When SiMe3(NMe2) adsorbed on amorphous Al2O3 with 7.2 OH per nm² (non-dissociative adsorption, θ = 0.90 nm⁻²) is calculated with r2SCAN+rVV10 (remark: one small patch, and a learned potential made the glass; the surface is metastable, as it has a lower form), the shortest bond from adsorbate N to surface Al is 2.12 Å, the largest change in Si-N bond length on adsorption is 0.107 Å, the largest change in C-N bond length on adsorption is 0.044 Å and the largest change in Si-C bond length on adsorption is -0.018 Å.

We ran rev-vdW-DF2 on N(CH3)3 adsorbed on Al-terminated Al3Ta(110) and found that its shortest bond from adsorbate N to surface Al is 2.19 Å and its C-N bond length within the adsorbate is 1.48 Å.

When HNEt2 adsorbed on bare NiAl(110) (coverage 1.08 per nm², intact) is calculated with rev-vdW-DF2, the shortest bond from adsorbate N to surface Al is 2.13 Å.